GW (G₀W₀@PBEsol) gives BeHg4S5 (I-4) a calculated band gap of 0.75 eV. optB88-vdW gives Mg6RhBi2 (P-62m, No. 189) a calculated band gap of 0.00 eV. HSE gives the (11-20) surface of LaZnAsN (P63mc) (10.0 Å film) a calculated band gap of 0.00 eV. HSE predicts that the (11-20) facet of RuIrPd (P3m1, No. 156) (5.4 Å film) has a calculated band gap of 0.00 eV. HSE predicts that the (001) facet of YNi2Zn (Pmma, No. 51) (6.5 Å film) has a calculated band gap of 0.00 eV. MS0 predicts that Ir3Pt (I4/mmm, No. 139) has a calculated band gap of 0.00 eV. WC gives Nb4NiPdS8 (P-1, No. 2) a calculated band gap of 0.00 eV. HISS predicts that NaYSSe (R3m, No. 160) has a calculated band gap of 3.29 eV.